Simulation summary

Mg5Pt2 [C2/c], (001) surface, 7.5 Å film by r²SCAN+D3(BJ)+SOC (remark: doubtful: it includes the strain energy of another functional's geometry) => surface energy 1.5 J/m^2
InAl4PAs4 [Cm], (010) facet, thickness t = 6.1 Å by LDA (remark: doubtful: it includes the strain energy of another functional's geometry) => surface energy 0.9 J/m^2
NbAu2 [Cmcm], (001) facet, thickness t = 7.2 Å by SOGGA (remark: doubtful: it includes the strain energy of another functional's geometry) => surface energy 1.5 J/m^2
YRh2As2 [P4/nmm], (100) surface, 4.2 Å film by r²SCAN => surface energy 1.1 J/m^2
HfW2TiO8 [Immm], (001) facet, thickness t = 3.4 Å by PET-OMat-S (machine-learned potential) => surface energy 1.2 J/m^2
CdSnZn2Te4 [I-4], (100) facet, thickness t = 16.3 Å by LDA (remark: doubtful: it includes the strain energy of another functional's geometry) => surface energy 0.3 J/m^2
CaHf4Zn5 [P4/mmm], (110) facet, thickness t = 9.4 Å by PET-MAD-S 1.6 (machine-learned potential) => surface energy 1.6 J/m^2
CdGeO3 [C2/c], (001) facet, thickness t = 7.9 Å by MACE-MPA-0 (machine-learned potential) => surface energy 1.0 J/m^2
MgNiSi [Pnma], (110) facet, thickness t = 10.1 Å by HSE (remark: doubtful: it includes the strain energy of another functional's geometry) => surface energy 1.7 J/m^2
Hg3Zn2Te5 [C2], (100) facet, thickness t = 10.0 Å by r²SCAN+D3(BJ) => surface energy 0.5 J/m^2
YPt3As [I4mm], (100) facet, thickness t = 6.0 Å by GGA-PBEsol => surface energy 1.7 J/m^2
MgPt2Ga [P63/mmc], (10-10) facet, thickness t = 11.0 Å by HSE (remark: doubtful: it includes the strain energy of another functional's geometry) => surface energy 1.6 J/m^2
MoNiB2 [Pnma], (001) surface, 8.9 Å film by LDA (remark: doubtful: it includes the strain energy of another functional's geometry) => surface energy 2.6 J/m^2
MgTi2Ir2 [P4/mbm], (100) facet, thickness t = 11.1 Å by GGA-PBEsol => surface energy 2.3 J/m^2
HfTa4C5 [I4/m], (001) surface, 4.5 Å film by PET-OMAD-S (machine-learned potential) => surface energy 1.8 J/m^2
ScZrN2 [R-3m], (11-20) facet, thickness t = 8.0 Å by WC (remark: doubtful: it includes the strain energy of another functional's geometry) => surface energy 3.1 J/m^2